Simulation summary

Within r2SCAN+rVV10, triclinic FeCuBr$_{2}$I$_{2}$ (P1, triclinic) is found to have a total magnetic moment per atom of 0.00 Bohr magnetons per atom.
Within PBEsol+U, monoclinic MgCu$_{2}$SiSSe$_{3}$ (Cm, monoclinic) is found to have a conduction-band effective mass of 0.16 m₀.
monoclinic WTaO$_{5}$ (C2/c, monoclinic) was studied in LAK (remark: doubtful: it includes the strain energy of another functional's geometry), where its E$_{form}$ equals -2.65 eV per atom.
trigonal VTa$_{2}$Hf$_{3}$N$_{6}$ (P3m1, trigonal) was studied in SevenNet-l3i5 (machine-learned potential), where its C44 equals 111.2 GPa, its Hill-averaged Poisson ratio equals 0.311, its longitudinal wave velocity of the polycrystalline aggregate equals 5.863 km s⁻¹, its aggregate shear-wave velocity V$_{S}$ equals 3.068 km s⁻¹ and its elastic-constant Debye temperature T$_{D}$ equals 460.7 K.
Within r²SCAN, rhombohedral WY$_{6}$S$_{12}$ (R$\bar{3}$, rhombohedral) (-2.4% biaxial strain in the (0001) plane, other dimensions held) is found to have a conduction-band effective mass of 0.76 m₀.
cubic CoRb$_{3}$H$_{6}$ (Fm$\bar{3}$m, cubic) was studied in GGA-PBEsol, where its volume equals 14.9 Å^3/atom.
Ga4Al3Sb4As3 (Imm2) was studied in r²SCAN, where its volume equals 26.4 Å^3/atom.
Within HSE, YAu4Ga (Cmmm) is found to have a DOS near E$_{F}$ (about ±0.2 eV) of 0.322 states/eV per atom.